{"formula": "SiGeC3", "sg": "Cm, #8", "xc": "r2SCAN", "remark": "doubtful: the cell and its end members may not have kept one structure", "Si2C3–Ge2C3 mixing energy (C2/m endmembers as reference) [meV per atom]": 4.498}
{"formula": "ordered Si0.5Ge1.5C3", "sg": "Cm, #8", "xc": "r2SCAN", "remark": "doubtful: the cell and its end members may not have kept one structure", "Si2C3–Ge2C3 mixing energy (C2/m endmembers as reference) [meV per atom]": 2.851}